DFT results

alpha-Bi₂Pd (C2/m), r²SCAN geometry, b < c < a setting by DFT-HSE06 → average carrier speed at the Fermi level 9.07 ×10⁵ m/s
a free-standing (001) film of 6 cation layers cut from polar orthorhombic (Pca21) HfO2, polar axis c, 1×2 cell, with 2 × (OH⁻ added on the positive face and H⁺ added on the negative face), doped with 1 Mg for Hf and 1 O vacancy per 52 Å² cell, dopants in the outermost cation layer at the polarization's positive face by r2SCAN+rVV10 (remark: not checked against measurements) → ECN_av(Mg) 4.5, ⟨d_bond⟩ of Mg 2.021 angstrom, average q_Bader(Mg) 1.69 e, minimum distance r_min from Mg to the O vacancy site 2.30 angstrom, mean bond-vector change far from the dopant atoms 0.01 angstrom
slab of Ge(111) whose top-layer atoms are each capped with one H, etch step (*Ge)3Ge(OH) + HF(g) → (*Ge)2GeF(OH) + *GeH (HF breaking the Ge-Ge back bond), 1.25 nm² supercell by transition-state theory on RPBE//r2SCAN+rVV10 (remark: r2SCAN+rVV10 missed its lab check on barriers; a structure isn't fully relaxed) → log10 of the reaction rate per free site in s⁻¹ from the gas phase at 1 Torr and 25 °C -28.7, log10 of the reaction rate per free site in s⁻¹ from the gas phase at 1 Torr and 250 °C -15.1, log10 of the reaction rate per free site in s⁻¹ from the gas phase at 1 Torr and 600 °C -7.7
tetragonal P42/nmc HfO₂ co-doped with Y on 6.25% of cation sites and F on 3.12% of anion sites, zero stress, one Hf₃₀Y₂O₆₂F₂ special quasirandom structure (SQS) by DFT-HSE06 (remark: not checked against measurements; the tetragonal cell is distorted, and is tetragonal only on average) → computed energy band gap (counting any defect levels) 6.19 eV
amorphous HfO₂ film surface with an areal OH density of 6.7/nm², reaction OH* + BuCCH → C6H9* + H2O (BuCCH = 1-hexyne), 1.19 nm² periodic slab, gas held at 10 Pa by transition-state theory on r2SCAN+rVV10 (remark: this method missed its lab check on sticking probabilities; one patch of a glass that a learned potential made) → lg(r_net / s⁻¹) per site, competing pathways excluded, T = 150 °C -4.3, lg(r_net / s⁻¹) per site, competing pathways excluded, T = 250 °C -2.9, lg(r_net / s⁻¹) per site, competing pathways excluded, T = 350 °C -2.0, lg(r_net / s⁻¹) per site, competing pathways excluded, T = 450 °C -1.4
o-Hf₀.₅Zr₀.₅O₂(100) on a-SiO₂, Zr atom (bonded to 6 O at 2.03 to 2.23 Å; 2.5 Å from the defect's centre; 1.0 Å into the orthorhombic Hf0.5Zr0.5O2 from the interface) at an O vacancy (charge 0; 0.3 Å into the orthorhombic Hf0.5Zr0.5O2 from the interface) in a stack by r2SCAN ΔSCF on HSE06 geometries (remark: atoms' shifts narrowly missed their lab check; one small model of the interface; the alloy is an ordered stand-in) → core-level Zr 3d binding-energy shift (relative to the mean line inside the orthorhombic Hf0.5Zr0.5O2 without the defect) -0.14 eV
amorphous InGaZnO₄ quenched at 3 K/ps, O atom (of those within 4 Å) whose 1s level changes most at an O vacancy (charge 0) by r2SCAN with a full core hole (remark: such values missed their lab check; a learned potential made the glass; some sites include a lasting rearrangement of the glass) → intensity-weighted mean energy of O K-edge absorption in the 528–548 eV range, averaged over 16 sites, with spectra broadened by 1 eV and calibrated to the measured peak of ZnO 538.53 eV, O K-edge NEXAFS centroid position over 528–548 eV, lowest among 16 sites, after broadening by 1 eV and aligning to the peak measured for ZnO 537.95 eV, centroid energy Ec of the O K-edge X-ray absorption spectrum (integration window 528–548 eV, 1 eV broadening, measured ZnO peak as energy calibrant, largest value for 16 sites) 539.08 eV, 1-sigma spread of the intensity-weighted mean energy of the O K-edge absorption over 16 sites 0.31 eV, O K-edge XAS centroid (528–548 eV, 1 eV broadening, calibrated to the measured ZnO peak), averaged over the 3 sites bonded to 2 Ga and 2 Zn 538.39 eV, normalized first moment of the O K-edge absorption spectrum over 528–548 eV (1 eV broadening, calibrated to the measured ZnO peak, 5-site average for O bound to 1 In, 1 Ga and 1 Zn) 538.67 eV
oxygen-vacancy–hydrogen complex near the interface of an amorphous HfO₂ film on amorphous InGaZn₄O₇, z = 5.4 Å into amorphous HfO₂, with z = 0 at interface 1 by DFT-r2SCAN (remark: one site in one model; the passivant doesn't stay bonded at the defect; the defect moves or rebonds away from this site; this method missed its lab check) → O–H interatomic distance, q = +3 0.973 angstrom, harmonic ν(O-H) at charge state +3 3625 1/cm, anharmonic O-H stretch LVM frequency, charge state +3 3433 1/cm, harmonic O-D stretch wavenumber at charge state +3 2639 1/cm, anharmonic ν(O-D), q = +3 2537 1/cm
AlN, Sn-for-Al substitution (SnAl), spin magnetic moments of 1 and 0 μB in charge states 0 and -1, respectively by DD-r2SCAN (remark: one charge is never the lowest (negative U); such values missed their lab check) → relaxation energy in charge state 0, from the equilibrium geometry of charge state -1 1.34 eV, relaxation energy in charge state -1, from the equilibrium geometry of charge state 0 1.47 eV
gas-phase addition of N₂H₄ to WOF₄ to form W(NH₂NH)(OH)F₄ by ωB97X-D3(BJ) → entropy of the singlet transition state relative to the separated reactants at 298 K and 1 bar -183.0 J/(mol K), ZPVE term in the enthalpy barrier for the singlet channel with respect to infinitely separated reactants -2.3 kJ mol⁻¹
the reaction CCC* → C2* + C* on Si-terminated tetragonal MoSi2(112) by r2SCAN+rVV10//rev-vdW-DF2 (remark: the same calculation in rev-vdW-DF2 missed its lab check; the surface itself rearranges) → activation barrier relative to the adsorbed reactant 1.99 eV
gas-phase dissociative electron attachment e⁻ + Mo(iPrCp)H → Mo(iPrCp)⁻ + H by PBE0-D3(BJ)//ωB97X-D3(BJ) (remark: not checked against measurements; a ground state's spin is unsure) → Eth (thermochemical, 0 K) 2.09 eV
short-circuited NbN(110)/wurtzite AlN(0001)/NbN(110) capacitor, 8 cation planes thick, rock-salt NbN strained to fit the film, abrupt single-domain model, at the interface that the polarization points toward by r2SCAN+rVV10 (remark: not checked against measurements) → number of contacts per unit area between film N and electrode Nb atoms 2.4 per nm², d_min(N_film–Nb_electrode) 2.76 angstrom, avg. contact length, film N to electrode Nb 2.77 angstrom
AlAs (F4̄3m), screw-oriented perfect dislocation, Burgers vector 1/2⟨110⟩, line along ⟨110⟩, core structure: glide set, reconstructed with a double period, dipole array with cores 20 Å apart by DFT-r2SCAN (remark: this method missed its lab check) → E_core − E_core(lowest structure in r2SCAN) 0.029 eV/Å
4H-SiC (P6₃mc), Ru-for-Si substitution (RuSi), site 2b, first coordination shell 4 × C, average site–C distance 1.89 Å by DD-RSH-CAM (remark: a charge may not be stable) → maximum stable charge state, q_max 2 e
wz-AlN with La on 8.33% of all cation sites, added plane by plane to adjacent (0001) layers, supercell of Al₄₄La₄N₄₈, σij = 0 for all components by DFT-HSE06 (remark: the same calculation in r2SCAN+rVV10 missed its lab check) → optical dielectric constant normal to the c-axis 4.63, out-of-plane optical dielectric constant (parallel to c) 4.64
amorphous In-Ga-Zn oxide (In:Ga:Zn = 4:1:1), In atom (bonded to 6 O at 2.09 to 2.35 Å), defect-free, quenched sample 3 by HSE06 on r2SCAN geometries (remark: such values missed their lab check, which had only other elements; a learned potential made the glass) → ¹¹⁵In NMR quadrupolar coupling parameter C_Q -269 MHz
the gas-phase ligand exchange RhCl3 + BH3 → RhHCl2 + BH2Cl by ωB97M-V//ωB97X-D3(BJ) (remark: not checked against measurements; a ground state's spin is unsure) → ΔH_rxn at 298 K -122.0 kJ mol⁻¹, reaction Gibbs energy ΔrG at 100 °C and 1 bar -133.6 kJ mol⁻¹, reaction Gibbs energy ΔrG at 200 °C and 1 bar -136.7 kJ mol⁻¹, reaction Gibbs energy ΔrG at 300 °C and 1 bar -139.9 kJ mol⁻¹, reaction Gibbs energy ΔrG at 400 °C and 1 bar -143.0 kJ mol⁻¹
gaseous TeMeBr by PBE0-D3(BJ) → central-atom-to-ligand Te-C distance 2.129 angstrom, central-atom-to-ligand Te-Br distance 2.489 angstrom, q(Te) of the central atom, IAO 0.38 e, q(Te) of the central atom from Bader analysis 0.56 e
breaking of the Si–N linkage by the HF₂⁻ ion in water for hydrogen-rich nitride or polysilazane modeled as the SiH₂(NH₂)-NHSiH₃ cluster, 3 extra explicit H2O, [etchant] = 1 M, associative pathway by ωB97M-V/C-PCM//B3LYP-D4 (remark: this method missed its lab check; probably overstates the barrier, as another protonated group would leave first; ωB97M-V's Si-N barriers are far below those from measured etch rates) → Gibbs free energy of activation ΔG‡ at 25 °C for the greatest climb from the reactants or any previously reached minimum 51.1 kJ mol⁻¹, log10(k_Eyring/s⁻¹) per bond at 25 °C with 1 mol/L etchant 3.8
RuAl (Pm-3m), Ag on Ru's site by optB86b-vdW on r2SCAN geometries (remark: not checked against measurements) → heat of solution of silver (references: bulk Ag and bulk Ru) 0.51 eV
gaseous SiPh(OMe)2, name: dimethoxo(phenyl)silicon by binary-encounter-Bethe (BEB) theory on Hartree-Fock orbitals with an ωB97M-V threshold (remark: not checked against measurements) → σ_ion (total, electron impact, 8 eV) 0.169 Å², σ_ion (total, electron impact, 10 eV) 0.643 Å², σ_ion (total, electron impact, 12 eV) 1.56 Å², σ_ion (total, electron impact, 15 eV) 3.58 Å², σ_ion (total, electron impact, 20 eV) 8.08 Å², σ_ion (total, electron impact, 30 eV) 15.4 Å²
a free-standing (0001) film of 3 cation layers cut from wurtzite (P63mc) ZnO, 2×2 cell, with 1 × (O²⁻ added on the positive face and O²⁻ taken off on the negative face) per 36 Å² cell by r2SCAN+rVV10 (remark: not checked against measurements; rough) → triplet energy relative to the singlet 2.0 eV
gaseous GeMe2(NMe2), name: (dimethylamido)dimethylgermanium by ωB97X-D3(BJ) → centre-to-ligand Ge–C distance 1.968 angstrom, distance between the germanium and nitrogen atoms 1.850 angstrom, bond angle ∠(C–Ge–C) 109 degrees, C–Ge–N interatomic angle 106 degrees
amorphous Al₂O₃ film surface with an areal OH density of 7.2/nm², reaction O-H* + Ru(cymene)(chd) → O-Ru(cymene)(chd·H)* (Ru(cymene)(chd) = (1,3-cyclohexadiene)(p-cymene)ruthenium), 1.11 nm² surface unit cell by rev-vdW-DF2//r2SCAN+rVV10 (remark: r2SCAN+rVV10 missed its lab check on barriers; a lower path may exist; crowded by its periodic images; one patch of a glass that a learned potential made; the saddle may be that of another motion; the slab has a lower form) → apparent barrier (transition state vs. separated reactants) -0.08 eV
surface reaction Ti(NH₂)I₄(ads) → Ti(HI)(NH)I₃(ads) on TiN(100) with N/Ti termination by r2SCAN+rVV10//rev-vdW-DF2 (remark: this method puts whole depositions too far uphill) → reaction energy relative to isolated adsorbed species, without coadsorbate interactions 1.11 eV
bare RuO₂(110) slab, H2 adsorbed, 1.18 nm² surface unit cell by optB88-vdW//r2SCAN+rVV10 (remark: not checked against measurements; its electronic state is in doubt; r2SCAN+rVV10's magnetism here may be an artefact) → ΔE_ads for the molecularly adsorbed state (negative = stable) -0.48 eV
gaseous LaFCl2⁺, doublet, cation of: dichlorofluorolanthanum by ωB97X-D3(BJ) → harmonic vibrational wavenumber (mode 1 of 6, in increasing order) 67 1/cm, harmonic vibrational wavenumber (mode 2 of 6, in increasing order) 84 1/cm, harmonic vibrational wavenumber (mode 3 of 6, in increasing order) 218 1/cm, harmonic vibrational wavenumber (mode 4 of 6, in increasing order) 235 1/cm, harmonic vibrational wavenumber (mode 5 of 6, in increasing order) 338 1/cm, harmonic vibrational wavenumber (mode 6 of 6, in increasing order) 606 1/cm
Al(C₂H₅)₃* + TaCl₅* → Al(C₂H₅)₃Cl* + TaCl₄* step on the (110) surface of Al₃Ta with Al termination by RPBE//rev-vdW-DF2 (remark: this method puts whole depositions too far uphill; the program warned about an electronic state) → reaction energy relative to isolated adsorbed species, without coadsorbate interactions -1.04 eV
zinc-blende Ge₀.₅Si₀.₅, I-for-Ge substitution (IGe) by DFT-HSE06 → ZPL position for electron capture by a center of charge +2 0.75 eV, Franck–Condon relaxation energy on electron trapping by the +2 charge state 0.03 eV, emission maximum assuming radiative electron capture by a center of charge +2 0.72 eV, PL FWHM (300 K, electron capture, initial charge +2) 0.10 eV
beta1-NiZn (P4/mmm), r2SCAN structure by HSE06 + Boltzmann transport with a constant mean free path (remark: not checked against measurements) → orbital MR (B ⊥ I, Bλ = 100 T nm, three-axis average) 0.48 %, orbital MR (B ⊥ I, Bλ = 1000 T nm, three-axis average) 15 %, ordinary (orbital) longitudinal magnetoresistance averaged over three axes at a field–mean-free-path product of 100 T nm 0.089 %, ordinary (orbital) longitudinal magnetoresistance averaged over three axes at a field–mean-free-path product of 1000 T nm 2.0 %
an O vacancy with added 2 H near the interface of amorphous SiO2 on amorphous InGaZnO4 (model 2), 1.3 Å into the amorphous InGaZnO4 from interface 2 by HISS (remark: one site in one model; a metastable level in HSE06; the glass itself may hold the carrier; the passivant doesn't stay bonded at the defect; the same calculation in HSE06 missed its lab check) → thermodynamic transition level ε(+1/0) relative to the valence band maximum of amorphous InGaZnO₄ 2.71 eV